Simulation summary

crystal, space group, method, result
C12H9Ag3As2N2O12, "P-1, triclinic", r²SCAN+rVV10, effective mass of electrons at an angle of 11° to [1−10] 4.7 mₑ; effective mass of electrons at an angle of 20° to the crystallographic a axis 31 mₑ
KNaMgTe2, I-4m2, r²SCAN+rVV10, in-plane electron effective mass m*_ab 0.23 mₑ; electron effective mass along [001] 0.26 mₑ
RbNaMgCl4, "P21/m, monoclinic", r²SCAN+rVV10, electron m* at 5° relative to the a–b plane normal 0.42 mₑ; effective mass of electrons at an angle of 5° to the crystallographic a axis 0.43 mₑ; electron m* (∥ b) 0.44 mₑ
Ra2LaCu2TaO8, P4/mmm, r2SCAN meta-GGA, in-plane electron effective mass m*_ab 0.64 mₑ; electron effective mass along [001] 21 mₑ
Na2MnCl6, "R-3, rhombohedral", r²SCAN+U+rVV10, in-plane electron effective mass m*_ab 2.6 mₑ; electron effective mass along [001] 1.4 mₑ
O3-NaRhO2, -, r2SCAN meta-GGA, in-plane electron effective mass m*_ab 0.87 mₑ; electron effective mass along [001] 1.2 mₑ
Na2LiRhO4, "P2/m, monoclinic", r2SCAN meta-GGA, electron m* (∥ b) 6.0 mₑ; effective mass of electrons at an angle of 5° to [101] 22 mₑ
Na2AgNiF6, "P21/c, monoclinic", r²SCAN+U, electron m* (∥ b) 0.91 mₑ; electron effective mass along a 2.7 mₑ
AuGaS2, R-3m, r2SCAN meta-GGA, in-plane electron effective mass m*_ab 0.25 mₑ; electron effective mass along [001] 0.34 mₑ
Cs3Pm2ErTe6, C2/m, r²SCAN+rVV10, electron m* (∥ b) 0.41 mₑ; electron effective mass along a 0.41 mₑ; out-of-plane (⊥ ab) electron effective mass m* 0.62 mₑ
MgSn3Cl8, C222, r²SCAN+rVV10, electron effective mass along [001] 0.26 mₑ; electron effective mass along a 0.32 mₑ; electron m* (∥ b) 2.4 mₑ
C12H15Cl2CoN4O, "P-1, triclinic", r²SCAN+rVV10, effective mass of electrons at an angle of 7° to the crystallographic a axis 3.6 mₑ; conduction-band effective mass at 8° to the b direction 8.6 mₑ